Simulation summary

compound; symmetry; system; measured; theory; remark; result
Cd3SiO5; R3m; -; -; HSE06; -; calculated least direct gap 1.96 eV
IrNi11Te8; Pm; (001) facet, spin-restricted; -; r²SCAN; -; surface energy 0.29 J/m²
HfTi2N3; Pnma; -; -; r²SCAN; -; bulk modulus 281 GPa
NbSe2; P-62c; -; -; r2SCAN+rVV10; the magnetic order is undecided; "largest atomic moment 0.55 μB; magnetisation 0.15 T; size of the spin polarisation at Fermi level 68 %; lead of parallel spins over the best other order 0.0 meV per magnetic atom"
Mo12TiZr5O47Se; P1; -; -; r2SCAN+rVV10; -; volume 15.6 Å³ per atom
Ag2WSe4; I-42m; -; -; r2SCANh; -; volume 28.4 Å³ per atom
Ti11NiO24; Pmma; -; -; r²SCAN; -; "density 4.35 g/cm³; energy above competing phases 35 meV/atom; cohesive energy 6.54 eV/atom"
tetragonal rutile SnO2; -; -; formation enthalpy = -138.8 kcal/mol (rutile); HSE06; -; formation energy -1.69 eV per atom